Simulation summary

optB88-vdW predicts that orthorhombic MoTaW₄ (Cmmm) has a density of states within about 0.2 eV of the Fermi energy of 0.413 states/eV per atom.